First-principles data

At the PET-MAD-S 1.6 (machine-learned potential) level, LaPS (space group Pnma, #62) (+3% strain along [100], no Poisson relaxation) shows a strain energy per atom of 7.493 meV per atom and a uniaxial stress σ (positive in tension) of 3.243 GPa.

According to mBJ, stannite Cu<sub>2</sub>CdSiTe<sub>4</sub> (space group I-42m, #121) has a directionally averaged hole effective mass (harmonic mean) of 0.324 m_e.

At the HSE06 level, ScAgSe2 (space group C2/m) shows a heat of formation of -1.3 eV/atom.

At the HSE06 level, Lu<sub>2</sub>PBi (space group P4/nmm, #129) (remark: doubtful: the cell is unstable against strain in DFT) shows an elastic stiffness c11 of -358.8 GPa, an elastic stiffness c12 of 481.6 GPa, an elastic stiffness c13 of 31.82 GPa, an elastic stiffness c33 of 86.53 GPa and an elastic stiffness c44 of 6.15 GPa.